Simulation summary

Crystal  Space group  System  expt.  Method  Result
Rb$_{2}$Pt$_{3}$Tl$_{5}$  P6/mmm  -  -  r2SCAN meta-GGA  energy above competing phases 8 meV/atom; states at Fermi level 0.31 per eV per atom
CaNd$_{2}$N$_{2}$Se  P6$_{3}$/mmc  -  -  r2SCAN meta-GGA  shear modulus 55.9 GPa; Young's modulus 141 GPa
ThOI$_{2}$  R3m  -  -  r2SCAN+rVV10  barrier to sliding 1.08 meV/Å²
2H-CuAlO$_{2}$  -  -  -  HSE06 hybrid DFT  computed band gap 3.5 eV
LuOAt  P4/nmm  -  -  r2SCAN with spin-orbit coupling  spin splitting at the valence edge in r2SCAN 0.000 meV; Rashba coefficient of the valence edge in r2SCAN 0.00 eV Å; spin splitting at the conduction edge in r2SCAN 0.000 meV; Rashba coefficient of the conduction edge in r2SCAN 0.00 eV Å; valley splitting of the valence edge in r2SCAN 0.000 meV
BeCN$_{2}$  Cmc2$_{1}$  -  -  r2SCAN+rVV10  density 2.72 g/cm³; energy above competing phases -106 meV/atom; cohesive energy 5.94 eV/atom
Li$_{5}$Pd$_{8}$Bi$_{3}$(111)  Pm$\bar{3}$m  -  -  r2SCAN+rVV10  surface energy 1.1 J/m2
ReOsIr$_{2}$  Pmma  spin polarization neglected  -  r2SCAN meta-GGA  density 22.26 g/cm³; cohesive energy 7.63 eV/atom; states at Fermi level 0.69 per eV per atom
rock-salt CaS  Fm-3m  -  formation enthalpy -113.8 kcal/mol (298 K)  r2SCAN meta-GGA  energy of formation -2.5 eV/atom
CuAl2-type FeGe$_{2}$  -  -  -  DFT (PBE)  energy of formation -0.1 eV/atom
NC–Si–NH–Si–H dimers  -  -  -  r2SCAN ΔSCF with a full core hole  Si 2p shift of the right atom 0.64 eV
CdP$_{2}$H$_{6}$Br$_{2}$  C2/m  -  -  r2SCAN+rVV10  net moment 0.0 μB/atom
LaH3  Fm-3m  (111) surface  -  r2SCAN+rVV10  surface energy 0.8 J/m2
ThS$_{2}$Cl$_{2}$  C2/m  -  -  HSE06+D3  volume 27 Å³/atom
Li$_{2}$PdCl$_{6}$  P$\bar{1}$  -  -  HSE06+D3  net moment 0.0 μB/atom
CdTe, doped with 10^20.7 cm⁻³ Li, grown at 1000 °C with anion share 1  -  -  -  VASP (PBEsol)  log10 of the holes per cm³ 20.06; log10 of the compensating charge per cm³ 19.98; log10 of the solubility per cm³ 21.42; supersaturation -0.121 eV